Simulation summary

Q: What does HSE06 give for orthorhombic Al3NPAs (Imm2) (uniaxial [010] strain of -1%)?
A: The computed minimum direct energy gap is 1.126 eV.